Simulation summary

VW₃Se₅Te₃ in P3m1 by PBEsol → net moment 0.08 μB per atom
CoPt₂Ni₃ in Pmmm, 4 GPa by TM → net moment 0.78 μB per atom
MnFePtNi in Pmmm by LDA → net moment 0.00 μB per atom
Pb₂CuFeO₃S in P4/nmm by MGGAC → net moment 0.61 μB per atom
Co₄Pt₅ in I4/mmm by PBEsol → net moment 1.03 μB per atom
B2 FeRh in Pm-3m by PBEsol → net moment 2.10 μB per atom [measured: saturation moment per atom 1.85 μB (CsCl-type, polycrystal, 52.0 at.% Rh; high-temperature ferromagnetic phase, extrapolated to 0 K, magnetization)]
Ti₂Rh₂CoCuAl₂ in P-4m2 by PBEsol → net moment 0.15 μB per atom
NbMoRuCo in F-43m, uniaxial strain ∥ [111]: -1.2% by PBEsol → net moment 0.11 μB per atom
VSSe in Cm, constrained to the MoSSe lattice by LDA → net moment 0.18 μB per atom
U₂Fe₃Al in P6₃/mmc by PBEsol (remark: doubtful) → net moment 0.24 μB per atom
MnFeZn₂ in I4/mmm, 3 GPa by HISS → net moment 1.75 μB per atom
BaCo₂Ge in P6₃/mmc by PBEsol → net moment 0.60 μB per atom